{"formula": "double perovskite IrInSr₂O₆", "case": "(011) slab, terminated by O over Sr, from the bulk band edges", "xc": "r2SCAN", "E_vac − E_VBM [eV]": 4.56}
{"formula": "SrGeTeO₆", "sg": "P312, trigonal", "case": "(11-22) slab, terminated by O over 2 O, from the bulk band edges", "xc": "r2SCAN", "E_vac − E_VBM [eV]": 7.71}
{"formula": "Zn₂O₅S", "sg": "C2/m, monoclinic", "case": "(20-1) slab, terminated by 2 O over O, from the bulk band edges", "xc": "HSE06", "E_vac − E_VBM [eV]": 8.77}
{"formula": "Tb2Si2O7", "sg": "P-1", "case": "(01-1) surface, ending in 3 O over O, from the bulk band edges", "xc": "r2SCAN", "remark": "4f levels left out", "E_vac − E_VBM [eV]": 7.64}
{"formula": "MnMgSe₂", "sg": "P-4m2, tetragonal", "case": "(100) slab, terminated by MnSe over MgSe, from the bulk band edges", "xc": "HSE06", "E_vac − E_VBM [eV]": 6.78}
{"formula": "SnIn₂ZnAs₄", "sg": "I-42m, tetragonal", "case": "(001) slab, terminated by half a layer of In over 2 As, from the bulk band edges", "xc": "HSE06", "E_vac − E_VBM [eV]": 4.73}
{"formula": "CrMnY₂O₆", "sg": "P2₁/c, monoclinic", "case": "(010) slab, terminated by 2 O over Y, pattern: 1 of 2 that end so, from the bulk band edges", "xc": "r2SCAN+U", "E_vac − E_VBM [eV]": 5.16}
{"formula": "MgCu₂SiTe₄", "sg": "I-42m, tetragonal", "case": "(001) slab, terminated by half a layer of Cu over 2 Te, from the bulk band edges", "xc": "HSE06", "E_vac − E_VBM [eV]": 5.06}
{"formula": "NiNd₂BaO₅", "sg": "Immm, orthorhombic", "case": "(011) slab, terminated by half a layer of Ba over O, from the bulk band edges", "xc": "r2SCAN+U", "remark": "4f levels left out", "E_vac − E_VBM [eV]": 3.11}
{"formula": "BeCd₃Se₄", "sg": "P-43m, cubic", "case": "(110) slab, terminated by CdBeSe₂ over Se, from the bulk band edges", "xc": "r2SCAN+rVV10", "E_vac − E_VBM [eV]": 6.15}
{"formula": "Rb2In3", "sg": "I4/mmm", "case": "(101) surface, ending in Rb over In, from the bulk band edges", "xc": "r2SCAN", "E_vac − E_VBM [eV]": 2.16}
{"formula": "GaMg₂CuS₄", "sg": "I-42m, tetragonal", "case": "(110) slab, terminated by CuGaS₂ over Mg₂S₂, from the bulk band edges", "xc": "HSE06", "E_vac − E_VBM [eV]": 6.57}
{"formula": "C12H10O2PbS2", "sg": "P21/c", "case": "(102) surface, ending in half a plane of H over half a plane of H, half a plane of HC, half a plane of C, half a plane of CS, half a plane of C, half a plane of C, half a plane of O, half a plane of PbH2C2, half a plane of O, half a plane of C, half a plane of C, half a plane of CS, half a plane of C, half a plane of HC, half a plane of H, half a plane of H and H, from the bulk band edges", "xc": "r2SCAN+rVV10", "E_vac − E_VBM [eV]": 5.00}
{"formula": "Ca₅GeSe₆", "sg": "C2/m, monoclinic", "case": "(10-1) slab, terminated by Ca₅GeSe₆ over Ca₅GeSe₆, from the bulk band edges", "xc": "HSE06", "E_vac − E_VBM [eV]": 5.04}
{"formula": "BaGe₂P₂", "sg": "P4₂mc, tetragonal", "case": "(101) slab, terminated by Ba₂Ge over BaP₄, from the bulk band edges", "xc": "r2SCAN", "E_vac − E_VBM [eV]": 3.55}
{"formula": "Sr(OH)₂ (strontium hydroxide)", "sg": "Pnma, orthorhombic", "case": "(100) slab, terminated by H over H and O, from the bulk band edges", "xc": "r2SCAN", "E_vac − E_VBM [eV]": 5.19}